crystal	symmetry	system	functional	remark	¹⁷⁷Hf Fermi contact hyperfine interaction [MHz]	¹⁷⁷Hf anisotropic hyperfine parameter b (A∥ = a + 2b) [MHz]
HfO2	Pca21	N on O's site next to N on O's site, charge -1, spin 1/2, on the O site with 3 Hf at a mean 2.10 Å and the O site with 4 Hf at a mean 2.18 Å, about C1 symmetry, nucleus: Hf with 2 N at 2.10 to 2.15 Å and 5 O at 2.12 to 2.21 Å, 2.1 Å from the atom with the most spin	HSE06 hybrid DFT	this charge is never the stable one; the electron may be partly the host's own; the isotropic part lacks core polarization	-29.6	-0.38